HSE06 predicts that the (Li_i–Fe_Ga) defect complex in gallium mononitride (charge +1, spin 5/2, about Cs symmetry, nucleus: N with 3 Ga at 1.94 to 1.95 Å and 1 Fe at 1.97 Å, 1.97 Å from the atom with the most spin) has a ¹⁴N isotropic hyperfine coupling constant of 5.12 MHz, a nitrogen-14 anisotropic hyperfine parameter (A∥ − a)/2 of 0.96 MHz, a quadrupolar coupling constant CQ for nitrogen-14 of -0.67 MHz, an EFG asymmetry (Vxx − Vyy)/Vzz of 0.05, a N↑ − N↓ in the atom's Voronoi cell of 0.167 electrons and a s-projected spin magnetization within the atom's PAW sphere of 0.010 electrons.
rev-vdW-DF2 predicts that the band of the Si-O stretch of OH bonded to Si (mixed with the bend of OH bonded to Si; motion of the slab's own bonds; the higher in wavenumber of 2 such; 5 modes per cell) at the reacting site after the step O-MoOCl3* + H → O-MoOCl2* + HCl (earlier: MoOCl4 binds at O-H and loses Cl as HCl) on α-cristobalite SiO2(101) surface with 4.9 single silanol groups per nm² (1.6 nm² surface cell) (remark: the product may have lower forms) has a mean bond length ⟨r⟩ of the stretching bonds of 1.641 Å.
LAK on r2SCAN geometries gives an In atom (bonded to 6 O; 3.03 Å from the defect) at interstitial H (charge +1; as a hydroxyl; nearest metals In at 2.5 Å, Zn at 2.5 Å, Zn at 2.8 Å, In at 2.9 Å and In at 3.0 Å) in amorphous In-Ga-Zn oxide (In:Ga:Zn = 3:2:1) (remark: such values missed their lab check, which had only other elements; a learned potential made the glass) a ¹¹⁵In C_Q of 207 MHz.
r2SCAN on HSE06 geometries gives the (Cu_i–Sc_Hf) defect complex in monoclinic hafnium(IV) oxide (P2_1/c) (charge +1, spin 1/2, about C1 symmetry, nucleus: O with 1 Cu at 1.90 Å, 2 Hf at 2.10 to 2.17 Å and 1 Sc at 2.22 Å, 1.9 Å from the atom with the most spin) an eQV_zz/h at the ¹⁷O nucleus of -3.67 MHz and a N↑ − N↓ in the atom's Voronoi cell of 0.106 electrons.